DFT results

crystal; symmetry; theory; result
Dy9Sb5O5; #85; r²SCAN; density of states at the Fermi level with spin-orbit coupling 0.23 per eV per atom
SrPdF4; #70; r²SCAN; ΔHf -2.76 eV atom⁻¹